Crystal	System	Theory	Remark	log10 of the uptake selectivity for W(110) over TiO2 (ratio of rates) at 150 °C	log10 of the uptake selectivity for W(110) over TiO2 (ratio of rates) at 250 °C	log10 of the uptake selectivity for W(110) over TiO2 (ratio of rates) at 350 °C
bare W(110) versus amorphous TiO2 with 4.1 OH per nm²	initial uptake of tetrakis(dimethylamido)hafnium after the inhibitor butanal (100 Pa; a full layer wherever it stays), precursor at 10 Pa	transition-state theory on r²SCAN+rVV10 (no better than guessing on published processes)	this method missed its lab check on sticking probabilities; first steps on ideal surfaces, not a film's selectivity; one patch of a glass that a learned potential made; this approach missed its lab check on selectivity; uptake on TiO2 is rough; uptake on W(110) may be too high	-17.8	-16.5	-15.5